First-principles data

compound & space group & theory & remark & energy of mixing from Sc2Se2Te and Al2Se2Te in the Immm structure [meV/atom] \\
\hline
ScAl3Se4Te2 & C2 & r²SCAN & doubtful: the cell and its end members may not have kept one structure & 17.71 \\